First-principles data

FrNa$_2$AsO$_4$ (I$\bar{4}$2m, tetragonal)
functional: r2SCAN meta-GGA
lowest ω$_{opt}$(Γ) (< 0 if imaginary): 70.13 cm-1
relative permittivity ε$_r$ (electronic contribution, averaged over directions): 2.706
zero-frequency electronic refractive index (directional average): 1.645
birefringence (n$_e$ − n$_o$): 0.006

AgCuCdSnSe$_3$S (P1, triclinic)
functional: HSE06 hybrid DFT
volume: 25.6 A^3/atom

cristobalite-type germanium oxide (P4$_1$2$_1$2, tetragonal), +0.75% uniaxial strain along [100]
functional: r2SCAN meta-GGA
theoretical band-gap energy: 4.19 eV
experiment: unstrained GeO2 (rutile, P42/mnm): band gap 4.68 eV

tungsten hafnium molybdenum oxide (WHfMoO6) (P312, trigonal)
functional: rMS-RPBEl
theoretical band-gap energy: 0.00 eV